Computed values

When a C atom (bonded to 2 H, C and S) of intact adsorbed HexSH on bare Mo(110) (coverage 0.89 per nm²) is calculated with r2SCAN on r2SCAN+rVV10 geometries (remark: at best metastable, as a reacted form is lower), the atoms-in-molecules (AIM) charge on C in the ground state is -0.12 e, the Bader charge of C with the core hole (hole charge included) is -1.07 e and the increase in the adsorbate's Bader electron population with the core hole (an overestimate of the charge transfer) is 0.73. When a C atom (in C6H15O3Si; bonded to 2 H, O and C; one of 3 alike) of the adsorbed product of the step O-H* + Si(OEt)4 → O-Si(OEt)3* + EtOH on amorphous SiO2 with 4.1 OH per nm² (coverage 0.69 per nm²) is calculated with r2SCAN on r2SCAN+rVV10 geometries (remark: one small patch, and a learned potential made the glass; the surface is metastable, as it has a lower form; the product may have lower forms), the atoms-in-molecules (AIM) charge on C in the ground state is 0.52 e, the Bader charge of C with the core hole (hole charge included) is -0.55 e, the increase in the adsorbate's Bader electron population with the core hole (an overestimate of the charge transfer) is 0.06 and the range (max − min) of C 1s shifts over like atoms in the initial-state approximation is 0.29 eV. When a C atom (bonded to 3 H and C; one of 2 alike) of gaseous diethyltellurium (TeEt2) (isolated molecule) is calculated with r2SCAN on r2SCAN+rVV10 geometries, the atoms-in-molecules (AIM) charge on C in the ground state is 0.00 e and the Bader charge of C with the core hole (hole charge included) is -1.11 e. We ran r2SCAN on r2SCAN+rVV10 geometries on a C atom (in C2H3O; bonded to 3 H and C) of reacted acetic acid (split into C2H3O (on Ir and O) and OH (on Ir)) on 0.25 ML O(fcc)/Ir(111)-(2×2) (coverage 0.98 per nm²) (remark: other products may be lower) and found that its atoms-in-molecules (AIM) charge on C in the ground state is -0.06 e, its Bader charge of C with the core hole (hole charge included) is -1.11 e and its increase in the adsorbate's Bader electron population with the core hole (an overestimate of the charge transfer) is 0.50. When a C atom (bonded to 3 H and C; one of 4 alike) of intact adsorbed SiH3(NiPr2) on clean RuAl(110) surface (coverage 1.00 per nm²) is calculated with r2SCAN on r2SCAN+rVV10 geometries (remark: at best metastable, as a reacted form is lower; the hole is probably overscreened in this small cell), the Bader charge of C with the core hole (hole charge included) is -1.12 e and the increase in the adsorbate's Bader electron population with the core hole (an overestimate of the charge transfer) is 0.37. We ran r2SCAN on r2SCAN+rVV10 geometries on a C atom (in CH3; bonded to 3 H, and to 3 Ru of the surface) of the adsorbed product of the step SiMe3* → SiMe2* + Me* (earlier: SiMe3(NMe2) dissociates at its bond to NMe2) on adsorbate-free Ru(0001) (coverage 0.99 per nm²) (remark: the product may have lower forms) and found that its atoms-in-molecules (AIM) charge on C in the ground state is -0.42 e, its Bader charge of C with the core hole (hole charge included) is -1.20 e and its increase in the adsorbate's Bader electron population with the core hole (an overestimate of the charge transfer) is 0.74. When a C atom (in C5O5W; bonded to O and W; one of 5 alike) of reacted W(CO)6 (split into C5O5W (on Si) and CO (on Si)) on pristine p(2×2)-reconstructed Si(100) with buckled dimers (coverage 0.85 per nm²) is calculated with r2SCAN on r2SCAN+rVV10 geometries (remark: other products may be lower; less sure, as electrons probably drifted into a level that the hole pulls down), the Bader charge of C with the core hole (hole charge included) is 0.26 e and the increase in the adsorbate's Bader electron population with the core hole (an overestimate of the charge transfer) is 0.34. When a C_N-C_N pair in beta-trisilicon tetranitride (charge 0, on the N site with 3 Si at 1.73 Å, atom: C with 1 C at 1.70 Å and 3 Si at 1.88 Å, part of the defect) is calculated with DFT (r2SCAN), the QTAIM atomic charge of C in the ground state is -2.05 e. We ran r2SCAN on r2SCAN+rVV10 geometries on a C atom (in C5HF6O2, which has no bond to the surface; bonded to 3 F and C; one of 2 alike) of reacted hexafluoroacetylacetone (enol) (split into C5HF6O2 (with no bond to the surface) and H (on O)) on α-Al2O3 (0001) (hydroxylated, bridging OH: 15.3 nm⁻²) (coverage 0.73 per nm²) (remark: other products may be lower) and found that its atoms-in-molecules (AIM) charge on C in the ground state is 1.83 e, its Bader charge of C with the core hole (hole charge included) is 0.90 e, its increase in the adsorbate's Bader electron population with the core hole (an overestimate of the charge transfer) is 0.06 and its range (max − min) of C 1s shifts over like atoms in the initial-state approximation is 0.16 eV. When a C atom (bonded to 2 F, and to 2 Rh of the surface) of intact adsorbed CF2 on adsorbate-free Rh(111) (coverage 1.01 per nm²) is calculated with r2SCAN on r2SCAN+rVV10 geometries, the atoms-in-molecules (AIM) charge on C in the ground state is 1.02 e, the Bader charge of C with the core hole (hole charge included) is 0.33 e and the increase in the adsorbate's Bader electron population with the core hole (an overestimate of the charge transfer) is 1.10. We ran r2SCAN on r2SCAN+rVV10 geometries on a C atom (in C8H25HfN4; bonded to 3 H and N; one of 8 alike) of reacted Hf(NMe2)4 (turned into C8H25HfN4 (with H from the slab, on O)) on OH-covered 4H-SiC (0001) face (one OH per topmost silicon atom) (coverage 1.02 per nm²) (remark: an idealized termination; other products may be lower) and found that its atoms-in-molecules (AIM) charge on C in the ground state is 0.34 e, its Bader charge of C with the core hole (hole charge included) is -0.76 e, its increase in the adsorbate's Bader electron population with the core hole (an overestimate of the charge transfer) is 0.10 and its range (max − min) of C 1s shifts over like atoms in the initial-state approximation is 0.82 eV. When a C atom (bonded to 3 H and C; 1.9 Å above the adsorbate-free surface's top heavy atom; one of 2 alike) of intact adsorbed AlEt3 on HfO2(-111) (monoclinic, clean surface) (coverage 0.76 per nm²) is calculated with r2SCAN on r2SCAN+rVV10 geometries, the atoms-in-molecules (AIM) charge on C in the ground state is 0.03 e, the Bader charge of C with the core hole (hole charge included) is -1.08 e, the increase in the adsorbate's Bader electron population with the core hole (an overestimate of the charge transfer) is 0.10 and the range (max − min) of C 1s shifts over like atoms in the initial-state approximation is 0.30 eV. We ran DFT (r2SCAN) on the V_Ti–C complex in titanium monoaluminide [No. 123] (C next to 2 Al and 3 Ti) (remark: run without spin, though r2SCAN would give the crystal moments) and found that its Bader charge on C is -2.42 e and its carbon atomic volume V from Bader partitioning is 17.1 Å3. When a C atom (bonded to O and 2 C; C-O 1.24 Å, C-C 1.41 to 1.54 Å) of gaseous trifluoroacetylacetone (enol) (Htfac) (isolated molecule) is calculated with r2SCAN on r2SCAN+rVV10 geometries, the atoms-in-molecules (AIM) charge on C in the ground state is 0.89 e and the Bader charge of C with the core hole (hole charge included) is -0.20 e. When a C atom (bonded to H, O and 2 C) of intact adsorbed iPrOH on structurally distorted (100)-oriented cubic TaN with a bare surface (coverage 0.65 per nm²) is calculated with r2SCAN on r2SCAN+rVV10 geometries (remark: the thin slab distorts; the surface is metastable, as it has a lower form), the atoms-in-molecules (AIM) charge on C in the ground state is 0.45 e. When a C atom (in a molecule with no bond to the surface; bonded to 3 H and C; one of 2 alike) of intact adsorbed Ru(EtCp)2 on clean NiAl(110) surface (coverage 1.08 per nm²) is calculated with r2SCAN on r2SCAN+rVV10 geometries (remark: the hole is probably overscreened in this small cell), the Bader charge of C with the core hole (hole charge included) is -1.12 e and the increase in the adsorbate's Bader electron population with the core hole (an overestimate of the charge transfer) is 0.26. When a C atom (bonded to 3 H and C; one of 2 alike) of intact adsorbed acetone on clean TiN(100) surface (coverage 0.86 per nm²) is calculated with r2SCAN on r2SCAN+rVV10 geometries (remark: the hole is probably overscreened in this small cell), the Bader charge of C with the core hole (hole charge included) is -1.08 e and the increase in the adsorbate's Bader electron population with the core hole (an overestimate of the charge transfer) is 0.48. When a C atom (in C6H18N3Ti; bonded to 3 H and N; one of 6 alike) of the adsorbed product of the step O-H* + Ti(NMe2)4 → O-Ti(NMe2)3* + HNMe2 on amorphous Ta2O5 with 4.7 OH per nm² (coverage 0.79 per nm²) is calculated with r2SCAN on r2SCAN+rVV10 geometries (remark: one small patch, and a learned potential made the glass; the surface is metastable, as it has a lower form; the product may have lower forms), the atoms-in-molecules (AIM) charge on C in the ground state is 0.43 e, the Bader charge of C with the core hole (hole charge included) is -0.73 e, the increase in the adsorbate's Bader electron population with the core hole (an overestimate of the charge transfer) is 0.14 and the range (max − min) of C 1s shifts over like atoms in the initial-state approximation is 0.49 eV.